First-principles data

* fluorinated monoclinic HfO2(-111), with 18.3 F per nm², ligand transfer F* + Al(C2H5)3 → C2H5* + AlF(C2H5)2, which hands C2H5 to a top Hf atom (originally bonded to 5 F and 3 O), 1.31 nm² cell: r2SCAN+rVV10 (remark: the starting site has a lower form; the surface is metastable, as it has a lower form) QTAIM charge of the reacting Hf atom in the transition state 2.71 e, QTAIM charge of the reacting F atom in the transition state -0.84 e, QTAIM charge of the reacting Al atom in the transition state 2.41 e, QTAIM charge of the reacting C atom in the transition state -0.46 e